Simulation summary

Compound & Space group & System & Theory & Remark & Result \\
\hline
Mg2Zn3Te5 & I4/mmm & - & MACE-MPA-0 (machine-learned potential) & - & formation energy per atom -0.44 eV per atom \\
CaB2GeO6 & R-3 & - & HLE16 & - & mean electronic dielectric constant ε_∞ 2.884; long-wavelength index of refraction (isotropic average) 1.698; signed birefringence (n_ε − n_ω) -0.140 \\
In2Ga3P2Sb3 & R3m & - & HISS+SOC & - & calculated electronic band gap 0.15 eV \\
rhombohedral indium oxide & - & under biaxial strain of +0.75% in the (11-20) plane & PBEsol & - & wavenumber of the lowest-lying optical phonon at the Brillouin zone centre (negative if imaginary) 120.3 cm-1 \\
ordered Sn0.5Ge2.5C & R3m & under biaxial strain of -1.5% in the (0001) plane & TPSS & - & electronic density of states near the Fermi level (within about 0.2 eV) 0.110 states/eV per atom \\
Zr2CO & R-3m & 4 GPa & r2SCAN+rVV10 & - & bulk resistivity × MFP, basal plane 9.106 10⁻¹⁶ Ω m²; ρλ product along [001] 26.84 10⁻¹⁶ Ω m² \\
LiAgAl2Te2Se2 & C2 & - & r2SCAN+rVV10 & - & formation energy per atom -0.77 eV per atom \\
MgPt2In & P4/mmm & - & PBEsol & - & elastic-constant Debye temperature T_D 282.4 K \\
K2AuH & R-3m & - & WC & - & C33 29.11 GPa; C44 11.42 GPa; Poisson's ratio (Hill) 0.332; polycrystalline longitudinal sound velocity 2.240 km s⁻¹; polycrystalline transverse sound velocity 1.123 km s⁻¹; elastic-constant Debye temperature T_D 123.5 K \\
Al2IBr & C2/m & - & optPBE-vdW & - & formation energy per atom -0.69 eV per atom \\
Ta5W & C2/m & - & r2SCAN+D3(BJ) & - & calculated electronic band gap 0.00 eV \\
ordered BaSe0.25Te0.75 & Cmmm & under biaxial strain of +0.8% in the (001) plane & r²SCAN & - & V/N 42.6 A^3/atom \\
inverse perovskite Sr3SnO & - & - & MS0 & - & formation energy per atom -1.59 eV per atom \\
MgPb4Se5 & R3m & - & PET-MAD-S 1.6 (machine-learned potential) & without LO-TO splitting & highest optical phonon frequency at Γ 299 cm-1 \\
Y3LuO8 & Cm & - & r²SCAN & - & mean electronic dielectric constant ε_∞ 3.898; long-wavelength index of refraction (isotropic average) 1.974 \\
MgZn8 & I4/mmm & - & r²SCAN & without LO-TO splitting & highest optical phonon frequency at Γ 256 cm-1 \\
Mg5SSe4 & Immm & - & r²SCAN & without LO-TO splitting & highest optical phonon frequency at Γ 320 cm-1 \\
hexagonal InFeO3 & - & 3 GPa & SevenNet-l3i5 (machine-learned potential) & not the ground state & wavenumber of the lowest-lying optical phonon at the Brillouin zone centre (negative if imaginary) 74.70 cm-1 \\
ordered Sc0.5Al0.5N & P-4m2 & under biaxial strain of +2% in the (001) plane & GW (G0W0 from HSE06) & - & calculated electronic band gap 3.65 eV \\
Mg2ScSn & P4/mmm & - & SG4 & - & V/N 21.3 A^3/atom \\
Sc2InS & C2/m & - & OFR2 & - & V/N 20.5 A^3/atom \\
Li7AgO4 & P-43m & - & RPA@r2SCAN & - & formation energy per atom -1.68 eV per atom \\
PdRuF6 & R-3 & under biaxial strain of -0.5% in the (0001) plane & SevenNet-0 (machine-learned potential) & - & E_strain 0.040 meV atom⁻¹; mean in-plane normal stress in the tension-positive convention -0.092 GPa \\
BaPtZn2Ga & I4mm & - & HSE06 & - & formation energy per atom -0.53 eV per atom \\
Cd4ZnTe5 & I-4m2 & - & HSE06 & without LO-TO splitting & highest optical phonon frequency at Γ 176 cm-1 \\
Cu2Al2SeSTe2 & C2 & uniaxial strain ∥ [010]: +3% & SevenNet-0+D3(BJ) (machine-learned potential) & - & E_strain 2.395 meV atom⁻¹; σ (uniaxial, tension positive) 1.176 GPa \\
zinc peroxide & Pa-3 & under biaxial strain of -4.5% in the (001) plane & r²SCAN & doubtful: two programs disagree under PBEsol & E_strain 38.50 meV atom⁻¹ \\
LiBaP & Cmcm & - & optB88-vdW & - & V/N 25.9 A^3/atom \\
Cd2Zn4S5Se & R3m & - & TASK & - & calculated direct band gap 2.824 eV \\
V6CoSe2 & P-62m & - & PBEsol & - & electronic density of states near the Fermi level (within about 0.2 eV) 1.096 states/eV per atom; Voigt–Reuss–Hill shear modulus 67.73 GPa; polycrystalline Young's modulus (Hill) 182.0 GPa; C11 304.5 GPa; C12 156.5 GPa; C13 141.2 GPa \\
Cs4PdPtH4 & Cmmm & - & PBEsol & - & polycrystalline longitudinal sound velocity 1.956 km s⁻¹; polycrystalline transverse sound velocity 0.916 km s⁻¹; elastic-constant Debye temperature T_D 104.7 K \\
Zr2WSi2 & P4/mbm & - & PBEsol & - & formation energy per atom -0.81 eV per atom \\